Computed values

Calculations on 2H-LiNbS2 with G0W0 from r2SCAN, with spin-orbit coupling where it matters, averaged at 300 K, over all directions yield an average electron effective mass (G0W0) of 0.61 m₀.

Calculations on orthorhombic YWB4 (Pbam) (start: r²SCAN, carriers: electrons) with G0W0 from r2SCAN, with spin-orbit coupling where it matters, averaged at 300 K, over all directions yield an average electron effective mass (G0W0) of 0.52 m₀.

With G0W0 from r2SCAN, with spin-orbit coupling where it matters, averaged at 300 K, over all directions, we obtain for MgCdInAsSe2 (P3m1) (start: r²SCAN, carriers: electrons) an average electron effective mass (G0W0) of 0.10 m₀.

Calculations on paraelectric SrBi2Ta2O9 (I4/mmm) with G0W0 from r2SCAN, with spin-orbit coupling where it matters, averaged at 300 K, over all directions yield an average electron effective mass (G0W0) of 1.04 m₀.

With G0W0 from r2SCAN, with spin-orbit coupling where it matters, averaged at 300 K, over all directions, we obtain for orthorhombic Na4CdP2 (Pmn21) an average electron effective mass (G0W0) of 0.15 m₀.

With G0W0 from r2SCAN, with spin-orbit coupling where it matters, averaged at 300 K, over all directions, we obtain for rhombohedral Ga2Al2C3 (R-3m) an average electron effective mass (G0W0) of 0.32 m₀.

With G0W0 from r2SCAN, with spin-orbit coupling where it matters, averaged at 300 K, over all directions, we obtain for cubic ZrRuSe (F-43m) an average electron effective mass (G0W0) of 0.18 m₀.

Calculations on trigonal Pd2HfS6 (P-3m1) with G0W0 from r2SCAN, with spin-orbit coupling where it matters, averaged at 300 K, over all directions yield an average electron effective mass (G0W0) of 0.70 m₀.